First-principles data

freestanding HfO2 membrane with (111) faces and 6 cation layers, derived from the polar oIII polymorph (Pca2_1), polar c axis, 1×2 supercell, 2 OH⁻ adsorbed on the positive surface and as many H⁺ on the negative, 2 Al substituting for Hf and 1 O vacancy, all per 90 Å² cell, dopants in the central layers by r2SCAN+rVV10 (remark: not checked against measurements) → mean Al ECoN 5.1, ⟨d_bond⟩ of Al 1.922 angstrom, mean Bader charge qB of aluminum 2.51 e, distance between the two closest Al atoms 3.90 angstrom, shortest Al–vacancy distance d(Al–V_O) 2.47 angstrom, average bond vector change in regions remote from the dopants 0.02 angstrom
β-Ga2O3(100) slab in vacuum (6 cation layers, bulk space group C2/m), Al-doped, 1 Al for Ga per 35 Å² cell, dopants in the topmost cation plane, bare, 2 × 1 lateral supercell, indexing cell 12.2 × 3.0 × 5.8 Å by r2SCAN+rVV10 (remark: not checked against measurements) → mean Al ECoN 4.0, ⟨d_bond⟩ of Al 1.794 angstrom, mean Bader charge qB of aluminum 2.48 e, average bond vector change in regions remote from the dopants 0.00 angstrom